DFT results

With PBEsol, we obtain for Cu2CdSnTe4 in I-42m a lowest optical phonon at the zone centre (negative if imaginary) of 40.04 cm⁻¹. With PBEsol, we obtain for Sr2TiIrO6 in I4/m a lowest optical phonon at the zone centre (negative if imaginary) of 30.95 cm⁻¹. Calculations on Sr2NbRuO6 in C2/m with MACE-MPA-0 (machine-learned potential) yield a lowest optical phonon at the zone centre (negative if imaginary) of 53.40 cm⁻¹. Calculations on tungsten triselenide (WSe3) in P4/nmm with PET-MAD-S 1.6 (machine-learned potential) yield a lowest optical phonon at the zone centre (negative if imaginary) of -41.27 cm⁻¹. With PET-OMat-S (machine-learned potential), we obtain for hexagonal-diamond Ge in P63/mmc (-3% biaxial strain in the (0001) plane) a lowest optical phonon at the zone centre (negative if imaginary) of 49.71 cm⁻¹. With LDA, we obtain for Mg2ZnO3 in P-3m1 (+1% uniaxial strain along [0001]) a lowest optical phonon at the zone centre (negative if imaginary) of 153.8 cm⁻¹. Calculations on VFeSb in F-43m with r²SCAN yield a lowest optical phonon at the zone centre (negative if imaginary) of 225.4 cm⁻¹. With PBEsol, we obtain for ScCu2GaO4 in P-3m1 (+1.6% [0001] uniaxial strain) a lowest optical phonon at the zone centre (negative if imaginary) of 52.08 cm⁻¹, a mean electronic relative permittivity of 6.114 and a long-wavelength refractive index (mean over directions) of 2.473. Calculations on MoSeTe in P-6m2 with rev-vdW-DF2 yield a lowest optical phonon at the zone centre (negative if imaginary) of 26.55 cm⁻¹. Calculations on YGaO3 in R-3c with SevenNet-0 (machine-learned potential) yield a lowest optical phonon at the zone centre (negative if imaginary) of -132.3 cm⁻¹. With PBEsol, we obtain for ZrHfN2 in P4/mmm a lowest optical phonon at the zone centre (negative if imaginary) of 177.3 cm⁻¹. With LDA, we obtain for zirconium orthosilicate (ZrSiO4) in F-43m ((110)-plane biaxial strain: -1.5%) a lowest optical phonon at the zone centre (negative if imaginary) of -72.81 cm⁻¹. With PBEsol, we obtain for AcH2 in Fm-3m (-0.75% uniaxial strain along [111]) a lowest optical phonon at the zone centre (negative if imaginary) of 816.7 cm⁻¹. Calculations on Ag2CoAl in P4/mmm with PBEsol yield a lowest optical phonon at the zone centre (negative if imaginary) of 93.13 cm⁻¹. Calculations on Sc2YN3 in P-3m1 with PBEsol yield a lowest optical phonon at the zone centre (negative if imaginary) of 152.7 cm⁻¹. Calculations on AlW2 in Fmmm with EAM (force field) (remark: doubtful: it relaxed to a cell whose proportions differ from the given one's by over 8%) yield a lowest optical phonon at the zone centre (negative if imaginary) of 87.13 cm⁻¹. Calculations on rock-salt titanium mononitride in Fm-3m ((001)-plane biaxial strain: -4.5%) with r²SCAN yield a lowest optical phonon at the zone centre (negative if imaginary) of 444.2 cm⁻¹. With PET-OMAD-S (machine-learned potential), we obtain for ZnHg5Te6 in P31m a lowest optical phonon at the zone centre (negative if imaginary) of 18.97 cm⁻¹. With PBE, we obtain for ScIn3N4 in Pm-3m (-2.4% [111] uniaxial strain) a lowest optical phonon at the zone centre (negative if imaginary) of 115.4 cm⁻¹. Calculations on ScInY2O6 in R3 with SevenNet-l3i5+D3(BJ) (machine-learned potential) yield a lowest optical phonon at the zone centre (negative if imaginary) of 146.7 cm⁻¹. Calculations on a freestanding sheet of zirconium(IV) sulfide (ZrS2) with GFN1-xTB (tight binding) yield a lowest optical phonon at the zone centre (negative if imaginary) of 164.3 cm⁻¹. Calculations on SnBeSe2 in R-3m with PBE (remark: doubtful) yield a lowest optical phonon at the zone centre (negative if imaginary) of 65.49 cm⁻¹. Calculations on Al5PAs2Sb2 in R3m with PET-MAD-S 1.6 (machine-learned potential) yield a lowest optical phonon at the zone centre (negative if imaginary) of 42.61 cm⁻¹. Calculations on Nb3Ta3PtAl in R3 with SevenNet-l3i5 (machine-learned potential) yield a lowest optical phonon at the zone centre (negative if imaginary) of 73.20 cm⁻¹. Calculations on AsGaSc2N4 in Pm with MACE-MPA-0 (machine-learned potential) yield a lowest optical phonon at the zone centre (negative if imaginary) of 81.91 cm⁻¹. With PET-OMat-S (machine-learned potential), we obtain for anti-La2O3-type Mg3Sb2 ((11-20)-plane biaxial strain: +0.5%) a lowest optical phonon at the zone centre (negative if imaginary) of 70.45 cm⁻¹. Calculations on SnGe2S3 in Cm with PBEsol (remark: doubtful: it relaxed to a cell whose proportions differ from the given one's by over 8%) yield a lowest optical phonon at the zone centre (negative if imaginary) of 42.51 cm⁻¹. Calculations on Zn2SiMoO7 in Cm with MACE-MPA-0 (machine-learned potential) yield a lowest optical phonon at the zone centre (negative if imaginary) of -35.79 cm⁻¹. With PBEsol, we obtain for Pt2MnGa in Fm-3m a lowest optical phonon at the zone centre (negative if imaginary) of 76.35 cm⁻¹. Calculations on ZrSi5N8 in I-4 with PET-OMat-S (machine-learned potential) yield a lowest optical phonon at the zone centre (negative if imaginary) of 96.92 cm⁻¹. With SevenNet-0 (machine-learned potential), we obtain for NaBiO2 in R-3m a lowest optical phonon at the zone centre (negative if imaginary) of 30.26 cm⁻¹. Calculations on wurtzite aluminum antimonide in P6_3mc with PBEsol yield a lowest optical phonon at the zone centre (negative if imaginary) of 44.53 cm⁻¹.